First-principles data

* ceria (CeO$_{2}$), uniaxial strain ∥ [001]: -1.5%: PET-OMat-S+D3(BJ) (machine-learned potential) average κ$_{L}$ at 300 K 15.88 W m⁻¹ K⁻¹, in-plane (⊥ c) lattice thermal conductivity at 300 K 15.09 W m⁻¹ K⁻¹, phonon thermal conductivity along the c-axis at 300 K 17.46 W m⁻¹ K⁻¹, direction-averaged lattice contribution to the thermal conductivity at 300 K with every element isotopically pure 15.91 W m⁻¹ K⁻¹; vs measured: unstrained CeO2 (Fm-3m): thermal conductivity 12.1 W/(m K) (typical insulator ceramic), thermal conductivity 11.5 W/(m K) (ceramic, 310.9 K, bulk density 6.20 g/cm3), thermal conductivity 12 W/(m K) (ceramic, 300 K)
* hexagonal Mo$_{3}$S$_{8}$W (No. 187), shear strain of +1.12% between the [1-100] and [0001] directions: GFN1-xTB (tight binding) (remark: doubtful: it relaxed to a cell whose proportions differ from the given one's by over 8%; without LO-TO splitting) maximum zone-center phonon frequency (no LO-TO splitting) 443 cm-1
* tetragonal ScSiZr$_{2}$ (No. 119): HSE06 D(E) averaged from about 0.2 eV below to about 0.2 eV above E$_{F}$ 0.781 states/eV per atom, average Fermi velocity 3.002 10⁵ m/s
* kesterite Cu2ZnGeS4 (I-4): GGA-PBEsol lowest zone-centre optic mode frequency (negative when imaginary) 80.50 cm-1